Compound  Space group  System  Method  Remark  Result
Fe  Im-3m  cleavage through a sheet of Sb on Fe sites in the (100) plane, 3.22 Sb per nm² or 1 per 4 primitive cells of the plane, neutral cell, cut between atomic planes 1.39 Å apart  PBEsol  -  rigid-body separation energy E_sep at a crack opening of 2.2 Å 4.452 J/m^2; rigid separation energy in the large-separation limit 5.064 J/m^2
Rh  Fm-3m  cleavage along a (111) plane doped with Pd at Rh sites, 4.0 Pd per nm² or 1 per 4 primitive cells of the plane, neutral cell, cut between atomic planes 2.19 Å apart  r2SCAN  r2SCAN probably overstates the clean faces' magnetism  rigid-body separation energy E_sep at a crack opening of 0.25 Å 0.418 J/m^2; rigid-body separation energy E_sep at a crack opening of 0.45 Å 1.033 J/m^2; rigid-body separation energy E_sep at a crack opening of 0.65 Å 1.667 J/m^2; rigid-body separation energy E_sep at a crack opening of 0.9 Å 2.363 J/m^2; rigid-body separation energy E_sep at a crack opening of 1.4 Å 3.322 J/m^2; rigid-body separation energy E_sep at a crack opening of 2.2 Å 3.995 J/m^2
Ir  Fm-3m  decohesion at a (111) layer of interstitial carbon atoms, 3.91 C per nm² or 1 per 4 primitive cells of the plane, neutral cell, cut between atomic planes 2.22 Å apart  r2SCAN  -  rigid separation energy in the large-separation limit 4.023 J/m^2
TiN  Fm-3m  cleavage through a sheet of Mo on Ti sites in the (100) plane, 2.79 Mo per nm² or 1 per 4 primitive cells of the plane, neutral cell, cut between atomic planes 2.12 Å apart, with Ti and N outermost on both sides  r2SCAN  -  rigid-body separation energy E_sep at a crack opening of 2.2 Å 3.368 J/m^2; rigid separation energy in the large-separation limit 3.703 J/m^2